Simulation summary

α-cristobalite SiO2(101) with 4.9 single silanols per nm², C atom (in C4H12NO3Si; bonded to 2 H, O and Si) of the adsorbed product of the step O-SiMe2(NMe2)* + O3 → O-SiMe(NMe2)(CH2-OOOH)* (earlier: SiMe2(NMe2)2 binds at O-H and loses NMe2 as HNMe2), coverage 0.61 per nm² by r²SCAN on r²SCAN+rVV10 geometries (remark: the product may have lower forms) => ground-state Bader charge of C -0.18 e, Bader charge of C with the core hole (hole charge included) -0.83 e, increase in the adsorbate's Bader electron population with the core hole (an overestimate of the charge transfer) 0.09
the reaction Zn(iPr-amd)(C2H5)* → Zn(C2H5)* + iPr-amd* on Co(0001), iPr-amd: N,N'-diisopropylacetamidinate by RPBE//rev-vdW-DF2 => ETS relative to the gas-phase reactant 0.85 eV